compound	system	theory	remark	shortest B(adsorbate)-W(surface) bond length [Å]
W(110) with adsorbed BCl₃ and no other surface species or termination layer	molecular adsorbate, areal density 0.88 nm⁻²	vdW-DF2	at best metastable, as a reacted form is lower in r2SCAN+rVV10	2.43